Compound & System & Functional & Remark & Result \\
\hline
Sb substituting for Si at the coincidence interface of tetragonal MoSi2(110) with Ta-terminated WC-type TaN(0001) & one solute atom per 0.71 nm², matched at 4:9 surface cells, rotated by 0.1°, TaN strained by 2.8% and 2.5% & RPBE & the same calculation in r2SCAN missed its lab check; an idealized interface, with no sites tried inside the TaN; the conductor would break within itself first & Rice-Wang change in the work of separation per solute atom (negative if embrittling) (solute on the TaN fracture surface) -3.28 eV \\
Hf at the [1$\bar{2}$10](10$\bar{1}$2) STGB in hcp Ru (tilt axis [1$\bar{2}$10], boundary plane (10$\bar{1}$2)) & one segregated atom for every 0.69 nm² of boundary & DFT (r2SCAN) & only its sign was checked against measurements & Rice-Wang change in the work of separation per solute atom (negative if embrittling) (solute at its most stable site on either fracture surface) -0.24 eV; change in the work of separation per area (solute at its most stable site on either fracture surface) -0.06 J/m² \\
Zr solute at the bcc Mo Σ5 (001) twist grain boundary & one segregated atom for every 0.99 nm² of boundary & RPBE & only its sign in r2SCAN was checked against measurements & Rice-Wang change in the work of separation per solute atom (negative if embrittling) (solute left where the cleavage finds it) -0.46 eV \\
phosphorus segregated at the Mo(110)∥Ti(0001) coincidence interface & solute coverage 1 atom per 1.05 nm², 15:14 coincidence cell, 0.4° rotation, Ti strained 1.4% and -0.6% & RPBE & the same calculation in r2SCAN missed its lab check; an idealized interface, with no sites tried inside the Ti; the partner has distorted; the host has moments that may be an artifact & Rice-Wang change in the work of separation per solute atom (negative if embrittling) (solute on the Mo fracture surface) 0.08 eV \\